an O vacancy near the interface of SiO2 on 4H-SiC(11-20) (4.7 Å into the amorphous SiO2 from interface 2, at a site bonded to 2 Si) was studied in HSE06 hybrid DFT (remark: one site in one model; a metastable level; not converged with the cell's size; this method missed its lab check), where its transition level above valence band of 4H-SiC (+2/+1) equals 1.79 eV, its transition level below conduction band of 4H-SiC (+2/+1) equals 1.35 eV, its transition level above valence band of amorphous SiO2 (+2/+1) equals 4.00 eV and its transition level below conduction band of amorphous SiO2 (+2/+1) equals 3.48 eV.